MnO6Pd2Pt (Cmmm) / r2SCAN (remark: doubtful: the cell and its end members may not have kept one structure) / MnPt3O6–MnPd3O6 mixing energy (Cmmm endmembers as reference): 12.92 meV/atom